Calculated properties

| formula | method | interface energy [J/m²] |
|---|---|---|
| Mg/Cd2SeTe(001) Schottky contact | r²SCAN | -0.81 |
| Mo3Si/Ga2AsSb(001) Schottky contact | r²SCAN | 1.34 |